Computed values

YBiAlN3 (Imm2), at 4 GPa; PBE; calculated energy band gap: 1.1 eV